formula; symmetry; functional; remark; result
Na3La2CeTe6; C2/m; r2SCAN+rVV10; -; "ΔE_hull 0.0 meV/atom; atomization energy per atom 4.22 eV/atom; mass density 5.11 g/cm^3; formation energy with SOC -1.613 eV/atom"
ScSn₃; Cmcm; r2SCAN; -; formation enthalpy -0.3 eV/atom
HfNiRhZn; I4̄m2; r2SCAN; -; "C_abs/V of a small sphere in water (400–700 nm) 15 μm²/μm³; C_abs/V of a small sphere in water (700–1350 nm) 4.6 μm²/μm³"
C₄H₇N₃O₅S; Cc; r2SCAN+rVV10; -; energy separation between the two highest valence bands 0.00 eV
Y₆Pt₂Te₃S; C2/m; r2SCAN+rVV10; -; formation enthalpy -1.6 eV/atom
MnCoB₃; Cmcm; r2SCAN; metallic, and in good metals electrons carry most of the heat; "K/μ 1.51; longitudinal wave velocity 8.58 km/s; transverse sound velocity 5.09 km/s; mean acoustic wave velocity 5.64 km/s; Debye temperature (ΘD) 850 K; minimum lattice thermal conductivity 2.7 W/(m·K)"
CuZnSb₂; Amm2; r2SCAN; -; "imaginary dielectric function ε2 (interband only) at 0.5 eV 37; imaginary dielectric function ε2 (interband only) at 0.75 eV 19; imaginary dielectric function ε2 (interband only) at 1 eV 13; imaginary dielectric function ε2 (interband only) at 1.25 eV 12; imaginary dielectric function ε2 (interband only) at 1.5 eV 14; imaginary dielectric function ε2 (interband only) at 2 eV 10"
Zr₃RhS; Cmcm; r2SCAN; -; "C11 224 GPa; C12 112 GPa; C13 89.4 GPa; C22 183 GPa; C23 98.4 GPa; C33 238 GPa"
Sc₅Tc₂O₁₂; C2/m; r2SCAN; -; "hole effective mass along [100] 2.7 m0; b-axis hole effective mass 8.7 m0; mh* (⊥ ab plane) 20 m0"
CrBON; Pmc2₁; r2SCAN; -; "N 2p orbital occupancy per atom 4.2; barycentre of the filled part of the N 2p band referenced to the valence band edge Ev -5.21 eV"
CaV₂O₄; Fddd; r2SCAN+U; -; me* 4.30 m0
Ti4Mn3Cu; P4/mmm; r2SCAN; -; "imaginary dielectric function ε2 (interband only) at 3 eV 20; imaginary dielectric function ε2 (interband only) at 5 eV 11"